Simulation summary

- BiSnSbS4, sheet: HSEsol theoretical direct gap Eg,dir 1.204 eV
- GaIn3Te4 (space group I422, #97), +3% isotropic strain within the (110) plane: HSEsol theoretical direct gap Eg,dir 0.728 eV
- MgSrSe2 (space group R-3m, #166), -2.25% isotropic strain within the (0001) plane: HSE06@PBE theoretical direct gap Eg,dir 3.551 eV
- W2TeO9 (space group Cmmm, #65): DFT (LDA) theoretical direct gap Eg,dir 1.276 eV